Calculated properties

## Sc<sub>3</sub>Ni [Cmcm]
r²SCAN results
computed band gap: 0.0 eV

## IrAl [P2<sub>1</sub>3]
HSE results
computed band gap: 0.3 eV

## zinc monouranate (ZnUO<sub>4</sub>) [Pbcn]
DD-r2SCANH with spin-orbit coupling results
computed band gap: 3.3 eV

## K<sub>8</sub>Zn<sub>4</sub>Ge<sub>4</sub>O<sub>15</sub>(O<sub>2</sub>) [P2<sub>1</sub>]
DD-RSH-CAM with r2SCAN's spin-orbit coupling results
computed band gap: 7.1 eV